Computed values

| crystal | case | functional | remark | result |
|---|---|---|---|---|
| Si(111):H (1 H per top Si) | etch step (*Si)3SiH + Br(g) → (*Si)3Si• + HBr(g) (Br• taking H), 1.15 nm² surface cell | HSE06-D3(BJ)//r2SCAN+rVV10 with a CCSD(T) cluster correction | this method missed its lab check on barriers; a barrierless path may exist; semilocal DFT tends to lower or remove radicals' barriers; the product is barely a minimum; the saddle may be that of another motion | reverse barrier from the adsorbed products 0.01 eV; overall Ea (max. rise from any state to a later one, incl. desorption) 0.12 eV |
| otherwise saturated H/Si(110) surface | reaction SnH3* + H* → SnH2* + H2(g) (elimination from an adsorbed fragment; the group's H leaves with the other site's H) at two bonded surface atoms (Ge-SnH3 and Ge-H), 1.25 nm² supercell | rev-vdW-DF2//r2SCAN+rVV10 | not checked against measurements; the path's product lies well above the lowest | reverse barrier from the adsorbed products 0.23 eV |